DFT results

## LaAuBi in #194, Ag replacing Au, substituted fraction x = 1/12
DFT (r2SCAN) results
a: 4.789 angstrom
length of lattice vector c: 17.33 angstrom
average distance from the impurity site to the 7 nearest atoms: 3.037 angstrom
relative variation of the volume per atom: 0.130 %

## Sc3Ir2Zn(101) surface in #123, d_slab = 12.1 Å
DFT (LDA) results
electronic density of states near the Fermi level (within about 0.2 eV): 0.708 states/eV per atom

## hexagonal diterbium trioxide
DFT (r2SCAN) results
enthalpy of formation: -3.80 eV atom⁻¹
experimental value: Tb2O3 (cubic, Ia-3): formation enthalpy -1865.2 kJ/mol (298 K)

## Ga7P2As5 in #8, neutral missing As atom (site 5 of 5), pure-element reservoirs, 28-atom supercell
hybrid DFT (HSE06) results
remark: doubtful: it includes the strain energy of another functional's geometry
formation enthalpy: 3.83 eV